Computed values

Calculations on the reaction MoCl5 → MoCl4* + Cl* on OH-terminated monoclinic HfO2(-111) (2.3 terminal and 2.3 bridging OH nm⁻²) (surface cell area 1.31 nm²) with optB88-vdW//r²SCAN+rVV10 (remark: r2SCAN+rVV10 missed its lab check on barriers; a higher saddle may lie on the way; an unconfirmed saddle; includes a rearrangement of the surface; other bonds change too; the saddle covers only part of the step; the saddle may be that of another motion) yield an activation barrier relative to the adsorbed state of 0.29 eV.
With r²SCAN+rVV10, we obtain for the reaction [C10H22Si]H* + RuO4 → [C10H22Si]ORuO2(OH)* at a full inhibitor layer of (dimethylamino)dimethyl(octyl)silane (bound by SiMe2(nOct)(NMe2) + H* → SiC10H23* + C2H7N; 2.8 per nm²), less one molecule per cell, on amorphous SiO2 surface bearing 4.1 OH groups per nm² (surface cell area 1.45 nm²) (remark: one patch of a glass that a learned potential made; the reference layer relaxed to a lower form; the slab has a lower form) a transition-state H–O distance (reacting atoms) of 1.18 Å, a transition-state C–O distance (reacting atoms) of 2.61 Å and a transition-state C–H distance (reacting atoms) of 1.40 Å.
With optB88-vdW//r²SCAN+rVV10, we obtain for the reaction RuO4 → RuO3* + O* at a full inhibitor layer of (dimethylamino)dimethyl(octyl)silane (bound by SiMe2(nOct)(NMe2) → SiC12H28N* + ½ H2; 1.1 per nm²) on bare (100) face of TiN (surface cell area 1.78 nm²) (remark: not checked against measurements; from a constrained structure, not a true saddle; other bonds change too) an E_TS relative to the separated reactants of -7.74 eV and a transition-state destabilization by the inhibitor (positive if raised), inhibited minus uninhibited surface at their respective best sites of -1.68 eV.